formula; system; functional; remark; quadrupole coupling constant C_Q of ¹¹⁵In [MHz]
amorphous InGaZnO4 with a low mass density of 4.75 g cm⁻³; "In atom (bonded to 4 O; to 5 O without the defect; 2.53 Å from the defect) at an O vacancy holding one H (charge +1; as H on metal; the missing O was bonded to 1 In, 1 Ga and 2 Zn; nearest metals Zn at 1.7 Å, Zn at 1.9 Å, Ga at 2.2 Å, In at 2.5 Å and Zn at 3.1 Å)"; LAK on r²SCAN geometries; "such values missed their lab check, which had only other elements; a learned potential made the glass"; 298